compound & symmetry & case & theory & outward displacement from the bulk site (normal to the vicinal surface) [Å] & mean change in its bond lengths from the bulk [%] \\
\hline
cubic nickel monoaluminide (NiAl) & No. 221 & [011]-oriented step edge on the aluminum-terminated (100) face, unreconstructed, one layer high, from the vicinal (2 -1 1) surface with terraces 4.0 Å wide, third lowest-energy edge termination in PBEsol at midway chemical potentials, whose least coordinated atom is Al with 4 neighbours, with 1 more Al atom per period than the crystal and its terraces would have, for the Al atom with 4 neighbours within 2.98 Å & PBEsol & -0.23 & -4.7 \\